Task: estimate the HSE12s result for ScMnRh2 (space group P4/mmm).
Answer: average DOS within approximately ±0.4 eV of the Fermi level 0.285 states/eV per atom, spin polarisation in the vicinity of the Fermi level -26.79 % and largest on-site spin moment 4.439 μ_B

Task: estimate the HSE12 result for WNb₃ (space group Pm3̄n, no. 223).
Answer: average DOS within approximately ±0.4 eV of the Fermi level 0.868 states/eV per atom

Task: estimate the DFT (PBEsol) result for Pt₂MgYSb₂ (space group P4̄m2, no. 115).
Answer: average DOS within approximately ±0.4 eV of the Fermi level 0.329 states/eV per atom, arithmetic mean of the Voigt and Reuss shear moduli 46.22 GPa, VRH-averaged elastic modulus E 120.9 GPa, highest Gamma-point phonon wavenumber of the calculated cell 236.0 1/cm, mixing energy relative to MgPtSb and YPtSb in the F4̄3m structure 32.11 meV per atom and isotropic Poisson ratio (VRH) 0.308

Task: estimate the WC result for NbVF6 (space group I4/mmm).
Answer: average DOS within approximately ±0.4 eV of the Fermi level 0.517 states/eV per atom and largest on-site spin moment 2.271 μ_B